Computed values

| compound | system | functional | remark | E_seg at the most stable segregation site, relative to an interstitial site in bulk Ag (negative if bound) [eV] |
|---|---|---|---|---|
| N at the Σ11 (113)[1-10] symmetric tilt grain boundary of fcc Ag | one segregated atom for every 0.70 nm² of boundary | DFT-r2SCAN | this method missed its lab check | -0.36 |